First-principles data

GGA-PBE predicts that ScAuGa (P63mc, no. 186) has a density of states within about 0.2 eV of the Fermi energy of 0.686 states/eV per atom. GGA-PBEsol predicts that β-cuprous aluminate ((010) plane strained biaxially by +1%) has a total energy per atom referenced to zero strain of 0.958 meV atom⁻¹ and an average in-plane stress (tensile positive) of 1.601 GPa. GGA-PBEsol predicts that Zn2SSe (Cm, no. 8) ((100) plane strained biaxially by +1%) has a calculated min. direct gap of 1.522 eV. PET-OMAD-S (machine-learned potential) predicts that Sr2HfTiO6 (P4/mmm, no. 123) ((001) plane strained biaxially by -1%) has a volume of 12.6 Å³ per atom.